According to HISS, a Bi dopant on a Ti site in trigonal O9RhSr3Ti2 in P-3m1 (1 in 6) has a net spin moment of the cell of 2 μB and a largest spin moment on one atom of 0.422 μB.
According to DFT-PBEsol, a Br dopant on an O site in rhombohedral Ba2LaO6Ru in R-3 (1 in 18) (remark: not the ground state) has a net spin moment of the cell of 8 μB and a largest spin moment on one atom of 1.563 μB.
According to DFT-PBEsol, a neutral Si-site vacancy in cubic IrLiSiTi in F-43m (64-atom cell) has a net spin moment of the cell of 2 μB and a largest spin moment on one atom of 0.131 μB.
According to mBEEF, a Ta dopant on a Cr site in monoclinic AuCrSe4 in P2/m (1 in 4) (remark: doubtful: the moment doesn't fit the electron count, so bands are partly filled on this k-mesh) has a net spin moment of the cell of 2.685 μB and a largest spin moment on one atom of 3.124 μB.
At the WC level, Zr substituting for Co in Co in Fm-3m (1 in 27) (remark: doubtful) shows a net spin moment of the cell of 38.11 μB.
According to DFT (LDA), Pb substituting for Tl in Cs2TlVSe4 in I-42m (1 in 4) has a net spin moment of the cell of 0.915 μB and a largest spin moment on one atom of 0.518 μB.
According to SOGGA11, the neutral H interstitial in hexagonal AtOTl3 in P6_3/mmc (30-atom cell) has a net spin moment of the cell of 1 μB.
At the HISS level, a Hf dopant on a Zr site in tetragonal CrN4Ti2Zr in P4/mmm (1 in 4) shows a net spin moment of the cell of 7.511 μB and a largest spin moment on one atom of 2.657 μB.
At the MS1 level, a neutral native Sc interstitial in monoclinic F5ScSn in C2/c (28-atom cell) shows a net spin moment of the cell of 1 μB and a largest spin moment on one atom of 0.276 μB.
At the PBEsol+SOC level, a neutral Sc-site vacancy (site 2 of 2) in rhombohedral In3N5Sc2 in R3m (30-atom cell) shows a net spin moment of the cell of 2.998 μB, a largest spin moment on one atom of 0.521 μB and a largest orbital moment on one atom, in size of 0.003 μB.
According to TASK, Cl at a substitutional site in rhombohedral graphite (C) (1 in 50) (remark: doubtful: the moment doesn't fit the electron count, so bands are partly filled on this k-mesh) has a net spin moment of the cell of 0.547 μB and a largest spin moment on one atom of 0.048 μB.
At the LAK level, a Nb dopant on a Si site in cubic perovskite O3SiSr (25% Nb) shows a net spin moment of the cell of 1 μB and a largest spin moment on one atom of 0.794 μB.
According to r2SCANh, a Sb dopant on a S site (site 7 of 8) in trigonal S8Sn3Ti in P3m1 (1 in 24) (remark: doubtful: a missing or small moment may come from starting with too little spin, or none) has a net spin moment of the cell of 0.000 μB and a largest spin moment on one atom of 0.000 μB.
At the OFR2 level, a neutral F-site vacancy (site 2 of 4) in orthorhombic F3Ga in Cmcm (24-atom cell) shows a net spin moment of the cell of 1 μB and a largest spin moment on one atom of 0.165 μB.
According to TASK, a Ta dopant on a Cd site in stannite CdCu2SiTe4 in I-42m (20% Ta) has a net spin moment of the cell of 1 μB and a largest spin moment on one atom of 0.850 μB.
At the DFT-PBEsol level, Mg substituting for Si in ZrSiO4 in I41/amd (1 in 6) shows a net spin moment of the cell of 1.998 μB and a largest spin moment on one atom of 0.241 μB.